At the r2SCAN meta-GGA level, Ta$_{3}$C$_{2}$S [P6$_{3}$/mmc, No. 194] shows a formation energy of -0.78 eV/atom.